First-principles data

Q: What does ωB97X-D3(BJ) give for gaseous ScH(iPr)2⁺ (doublet, cation of: hydridodiisopropylscandium)?
A: The Sc-H distance (center to ligand) is 1.794 Å, the shortest Sc-C distance (center to ligand) is 2.061 Å, the longest Sc-C distance (center to ligand) is 2.408 Å, the C-Sc-C angle is 122 degrees, the smallest C-Sc-H angle is 118 degrees and the largest C-Sc-H angle is 120 degrees.